Computed values

Crystal & Space group & System & Functional & Remark & Overall ΔE per removed atom [eV] \\
\hline
amorphous AlF3 & - & reaction Al* + 3 F* + SiI4(g) → Al vacancy + AlF2I(g) + SiFI3(g) at a top Al atom (originally bonded to 5 F), 1.39 nm² cell & RPBE//r²SCAN+rVV10 & r2SCAN+rVV10 missed its lab check on which materials etch; one site of one small amorphous model & 2.22 \\
ZrF$_{4}$ (β polymorph), ($\bar{1}$11) surface & - & reaction Zr* + 4 F* + C2H6(g) → Zr vacancy + ZrF3(C2H5)(g) + HF(g) at a top Zr atom (originally bonded to 6 F), surface area of 1.80 nm² per cell & RPBE//r²SCAN+rVV10 & r2SCAN+rVV10 missed its lab check on which materials etch & 2.95 \\
bulk solid InF$_{3}$ & R-3c & etch reaction InF3(s) + 3 HNMe2(g) → In(NMe2)3(g) + 3 HF(g) & ωB97M-V//r²SCAN+rVV10 & only r2SCAN+rVV10 has a lab check's verdict & 5.25 \\
Cu(111) with an adatom & - & reaction Cu* + 2 HCl(g) + 2 pyridine(g) → CuCl2(py)2(g) + H2(g) (py = pyridine) at the added Cu atom (originally bonded to 3 Cu), 1.37 nm² cell & rev-vdW-DF2//r²SCAN+rVV10 & not checked against measurements & -1.44 \\
bulk LiF & Fm-3m & etch reaction LiF(s) + CH3OH(g) → Li(OCH3)(g) + HF(g) & ωB97M-V//r²SCAN+rVV10 & only r2SCAN+rVV10 has a lab check's verdict & 3.66 \\
F-terminated β-Ga$_{2}$O$_{3}$(010) (11.6 F/nm²) & - & reaction Ga* + 3 F* + Hacnac(g) → Ga vacancy + GaF2(acnac)(g) + HF(g) (acnac = 4-iminopent-2-en-2-olate) at a top Ga atom (originally bonded to 3 F and 2 O), surface area of 1.37 nm² per cell & rev-vdW-DF2//r²SCAN+rVV10 & r2SCAN+rVV10 missed its lab check on which materials etch; the surface is metastable, as it has a lower form & 2.99 \\
bulk solid CoCl$_{2}$ & R-3m & etch reaction CoCl2(s) + 2 THF(g) → CoCl2(THF)2(g) & rev-vdW-DF2//r²SCAN+rVV10 & only r2SCAN+rVV10 has a lab check's verdict & 0.18 \\
β-ZrF4(100) & - & reaction Zr* + 4 F* + 2 NH3(g) → Zr vacancy + ZrF4(NH3)2(g) at a top Zr atom (originally bonded to 6 F), 1.54 nm² cell & ωB97M-V//r²SCAN+rVV10 & not checked against measurements & 1.59 \\
δ-ZnCl2(100) & - & reaction Zn* + 2 Cl* + 2 PMe3(g) → Zn vacancy + ZnCl2(PMe3)2(g) at a top Zn atom (originally bonded to 4 Cl), 1.82 nm² cell & ωB97M-V//r²SCAN+rVV10 & not checked against measurements & 0.51 \\
NiCl$_{2}$ (10$\bar{1}$4) & - & reaction Ni* + 2 Cl* + H(Me2amd)(g) → Ni vacancy + NiCl(Me2amd)(g) + HCl(g) (Me2amd = N,N'-dimethylacetamidinate) at a top Ni atom (originally bonded to 5 Cl), surface area of 1.44 nm² per cell & ωB97M-V//r²SCAN+rVV10 & r2SCAN+rVV10 missed its lab check on which materials etch & 3.58 \\
fluorinated alpha-Al$_{2}$O$_{3}$(0001), 15.3 F/nm² & - & reaction Al* + 3 F* + 3 H(Me2amd)(g) → Al vacancy + Al(Me2amd)3(g) + 3 HF(g) (Me2amd = N,N'-dimethylacetamidinate) at a top Al atom (originally bonded to 3 O and 3 F), surface area of 1.37 nm² per cell & rev-vdW-DF2//r²SCAN+rVV10 & r2SCAN+rVV10 missed its lab check on which materials etch & 4.93 \\
fivefold-coordinated site on GaF$_{3}$(01$\bar{1}$2) & - & reaction Ga* + 3 F* + 3 HNMe2(g) → Ga vacancy + Ga(NMe2)3(g) + 3 HF(g) at a top Ga atom (originally bonded to 5 F), surface area of 2.01 nm² per cell & rev-vdW-DF2//r²SCAN+rVV10 & r2SCAN+rVV10 missed its lab check on which materials etch & 5.11 \\